Simulation summary

PET-MAD-S 1.6 (machine-learned potential) run on Hf4Co7Ge6 [Im-3m], Cd substituting for Ge, 1 in 12 finished: substitution energy = 2.09 eV
HSE06 run on Li3ClI2 [Imm2, orthorhombic], neutral iodine vacancy, relative to the pure elements, supercell of 30 atoms finished: defect formation enthalpy ΔHf = 3.86 eV
HSE12 run on (110)-oriented CoCr2Te4 surface [C2/m, monoclinic], thickness t = 11.2 Å finished: mean density of states in a window of roughly ±0.2 eV centred on EF = 0.246 states/eV per atom, electron spin polarization in an energy window around EF = 47.06 %, highest spin moment of any atom = 3.704 μ_B
rVV10 run on Sc4SeS3Te2 [Cm] finished: ΔE_mix vs. R3m Sc2Se2Te and R3m Sc2S2Te = 6.482 meV/atom
PBEsol+DMFT run on Fe5Si [P4/mmm, tetragonal], germanium dopant on a silicon site, 1 out of 4 finished: largest screened d-shell local moment in the paramagnetic phase = 2.090 μ_B, largest instantaneous d-shell magnetic moment = 2.480 μ_B
r2SCAN run on Hf3Ru4Al [R-3m, rhombohedral] finished: lattice constant a = 4.492 Å, c-axis length = 21.96 Å
HSE06 run on (100)-oriented MgAg2GeSe4 surface [I-4, tetragonal], thickness t = 11.9 Å finished: CBM depth below vacuum = 4.82 eV
WC run on (110)-oriented Mg8Pt2Ni surface [C2/m, monoclinic], thickness t = 4.3 Å finished: workfunction = 2.43 eV
vdW-DF-cx run on BaY3Ru, (001) surface slab, about 13 Å thick, orientation given in the ordered crystal's axes, with lanthanum in place of the outermost barium (remark: doubtful: the run may have ended in a false, metastable or unconverged electronic or spin state) finished: highest spin moment of any atom = 0.003 μ_B
rev-vdW-DF2 run on Heusler LiNi2Ge, neutral germanium vacancy, 32-site supercell finished: mean density of states in a window of roughly ±0.4 eV centred on EF = 0.572 states/eV per atom
PBEsol run on epsilon-GaSe, indium dopant on a selenium site (site 2 of 2), 1 out of 16 (remark: doubtful: it includes the strain energy of another functional's geometry) finished: substitution energy = 2.78 eV
r2SCAN run on (11-20)-oriented Sr2AsCl surface [R-3m, rhombohedral], thickness t = 6.7 Å finished: γ_surf = 0.78 J m-2